crystal  space group  case  theory  remark  result
ordered Hf<sub>0.5</sub>Zr<sub>0.5</sub>O<sub>2</sub>  Pc, monoclinic  complex formed by a substitutional Al impurity at the Zr site and a substitutional Ti impurity at the Hf site, ordered alloy phase  HSE06  the host may rearrange around Al_Zr–Ti_Hf(+1)  complex binding energy for (Al<sub>Zr</sub>-Ti<sub>Hf</sub>)<sup>+</sup> from Al<sub>Zr</sub><sup>0</sup> + Ti<sub>Hf</sub><sup>+</sup> (positive = bound) 0.22 eV
monoclinic hafnium dioxide  P2<sub>1</sub>/c, monoclinic  complex formed by a substitutional Mg impurity at the Hf site and a substitutional Mg impurity at the Hf site  HSE06  the host may rearrange around Mg_Hf–Mg_Hf(0)  complex binding energy for neutral pair from neutral constituents (positive = bound) 0.76 eV
corundum (aluminium oxide)  -  complex formed by a substitutional La impurity at the Al site and an Al vacancy defect  PBE0  La_Al–v_Al can rearrange into a lower defect; v_Al can rearrange into a lower defect  complex binding energy for (La<sub>Al</sub>-Vac<sub>Al</sub>)<sup>-</sup> from La<sub>Al</sub><sup>0</sup> + Vac<sub>Al</sub><sup>-</sup> (positive = bound) 2.01 eV
monoclinic zirconium oxide  -  complex formed by a substitutional Ti impurity at the Zr site and an O vacancy defect  r2SCAN  -  complex binding energy for (Ti<sub>Zr</sub>-Vac<sub>O</sub>)<sup>3+</sup> from Ti<sub>Zr</sub><sup>+</sup> + Vac<sub>O</sub><sup>2+</sup> (positive = bound) 0.37 eV; complex binding energy for (Ti<sub>Zr</sub>-Vac<sub>O</sub>)<sup>2+</sup> from Ti<sub>Zr</sub><sup>0</sup> + Vac<sub>O</sub><sup>2+</sup> (positive = bound) 0.49 eV; complex binding energy for (Ti<sub>Zr</sub>-Vac<sub>O</sub>)<sup>+</sup> from Ti<sub>Zr</sub><sup>0</sup> + Vac<sub>O</sub><sup>+</sup> (positive = bound) 0.68 eV; complex binding energy for (Ti<sub>Zr</sub>-Vac<sub>O</sub>)<sup>0</sup> from Ti<sub>Zr</sub><sup>-</sup> + Vac<sub>O</sub><sup>+</sup> (positive = bound) 0.66 eV; complex binding energy for (Ti<sub>Zr</sub>-Vac<sub>O</sub>)<sup>-</sup> from Ti<sub>Zr</sub><sup>-</sup> + Vac<sub>O</sub><sup>0</sup> (positive = bound) 0.26 eV
alpha-quartz silicon dioxide  P3<sub>2</sub>21, trigonal  complex formed by a substitutional Zr impurity at the Si site and a substitutional Zr impurity at the Si site  PBE0  -  complex binding energy for (Zr<sub>Si</sub>-Zr<sub>Si</sub>)<sup>0</sup> from Zr<sub>Si</sub><sup>0</sup> + Zr<sub>Si</sub><sup>0</sup> (positive = bound) -0.24 eV; complex binding energy for (Zr<sub>Si</sub>-Zr<sub>Si</sub>)<sup>-</sup> from Zr<sub>Si</sub><sup>-</sup> + Zr<sub>Si</sub><sup>0</sup> (positive = bound) 0.30 eV
bixbyite In2O3  Ia-3  Si on In's site next to a vacancy of In  PBE0  the host may rearrange around Si_In–v_In(+1)  complex binding energy for (Si<sub>In</sub>-Vac<sub>In</sub>)<sup>+</sup> from Si<sub>In</sub><sup>+</sup> + Vac<sub>In</sub><sup>0</sup> (positive = bound) 1.26 eV
hexagonal gallium(III) nitride  -  complex formed by a substitutional As impurity at the N site and interstitial F  HSE06  As_N–F_i can rearrange into a lower defect; F_i can rearrange into a lower defect  complex binding energy for Fermi energy at mid-gap (positive = bound) -0.02 eV; complex binding energy for Fermi energy at the conduction band edge (positive = bound) -0.02 eV; complex binding energy for neutral pair from neutral constituents (positive = bound) 0.73 eV
4H-SiC  P63mc  C on Si's site next to Ge on Si's site  HSE06  -  complex binding energy for (C<sub>Si</sub>-Ge<sub>Si</sub>)<sup>0</sup> from C<sub>Si</sub><sup>0</sup> + Ge<sub>Si</sub><sup>0</sup> (positive = bound) 0.09 eV